tetragonal La2Ni2In (No. 127) / DFT (r2SCAN) / volume 23 Å³/atom
orthorhombic barium gallate (No. 33) / r²SCANh / volume 15 Å³/atom
hexagonal ScNbSe2 (No. 187) / DFT (r2SCAN) / volume 19 Å³/atom
monoclinic MgZn3Sb4 (No. 4) / r²SCAN+rVV10 / volume 25 Å³/atom
Cd3Zn17O20 (Pmm2) / PBE0 / volume 12 Å³/atom
rhombohedral GaAlSiO4 (No. 161) / DFT (r2SCAN) / volume 16 Å³/atom
W5Cu2Al13 (I4/m) / DFT (r2SCAN) / volume 14 Å³/atom
monoclinic magnesium potassium phosphate (No. 4), no spin / DFT (r2SCAN) / volume 15 Å³/atom
tetragonal Cu4Au2Be2Te3 (No. 115) / DFT (r2SCAN) / volume 19 Å³/atom
monoclinic Cs2HgZn2SnTe6 (No. 15) / r²SCAN+rVV10 / volume 38 Å³/atom
rhombohedral Li3BO (No. 166) / DFT (r2SCAN) / volume 8 Å³/atom
DyCuAl3 (I4mm) / DFT (PBEsol) / volume 18 Å³/atom
monoclinic Li3AgAu2Te3 (No. 12) / DFT (r2SCAN) / volume 26 Å³/atom
tetragonal CuNOF4 (No. 108) / r²SCAN+rVV10 / volume 13 Å³/atom
rhombohedral Zr3Nb2MoC6 (No. 160) / DFT (r2SCAN) / volume 12 Å³/atom
tetragonal Nb2SiTe2 (No. 139) / vdW-DF-cx / volume 21 Å³/atom
Ca2Sc4SiS5 (P2/m) / DFT (r2SCAN) / volume 20 Å³/atom
W2MoS6 (P3m1) / r²SCAN+rVV10 / volume 18 Å³/atom
cubic KNa2As (No. 225) / r²SCAN+rVV10 / volume 24 Å³/atom
triclinic K8Hf4(O2)F22 (No. 2) / r²SCAN+rVV10 / volume 14 Å³/atom
orthorhombic NbSiB (No. 63) / DFT (r2SCAN) / volume 12 Å³/atom
Cd3PI2 (P-3m1) / r²SCAN+rVV10 / volume 33 Å³/atom
monoclinic CsZr2Ti3NbO13 (No. 11) / hybrid DFT (HSE06) / volume 14 Å³/atom
SrGa2As2 (P63/mmc) / DFT (r2SCAN) / volume 24 Å³/atom